Benchmark for Ni3Sn4 (C2/m)

Young's modulus: experiment: 133 GPa | calculated: HSE06 142 GPa; RPBE 113 GPa; PBEsol 143 GPa; HSE06+D3 162 GPa; vdW-DF3-opt2 128 GPa; PBE0 144 GPa; vdW-DF-cx 138 GPa; r²SCAN+D4 148 GPa; OFR2 142 GPa; LDA 152 GPa; r2SCAN 143 GPa; AM05 144 GPa; PBE 123 GPa; optB88-vdW 117 GPa
Thermal expansion at 300 K: experiment: 13.7 10⁻⁶/K (298 K) | calculated: r2SCAN 13.7 10⁻⁶/K
Poisson's ratio: experiment: 0.33 (298 K) | calculated: PBEsol 0.294; RPBE 0.29; vdW-DF-cx 0.294; PBE+D3 0.289; r2SCAN 0.289; optB86b-vdW 0.295; revPBE 0.291; PBE 0.292; r²SCAN+D3 0.288; LAK 0.277; r²SCAN+rVV10 0.289; BLYP 0.312; PBE0 0.296; HSE06 0.293
Density: experiment: 8.65 g/cm³ (298 K); 8.64 g/cm³ | calculated: PBE 8.415 g/cm³; LDA 9.079 g/cm³; PBEsol 8.839 g/cm³; r2SCAN 8.71 g/cm³; r²SCAN+rVV10 8.82 g/cm³
Shear modulus: experiment: 45 GPa | calculated: PBE 47.7 GPa; r2SCAN 55 GPa; BEEF-vdW 44.5 GPa; revPBE 44.9 GPa; AM05 55.9 GPa; PBE0 55.4 GPa; PBEsol 55 GPa; LDA 58.5 GPa; LAK 49 GPa; rev-vdW-DF2 49.1 GPa; vdW-DF3-opt2 49.6 GPa; BLYP 32.2 GPa; HSE06+D3 62.7 GPa; HSE06 55 GPa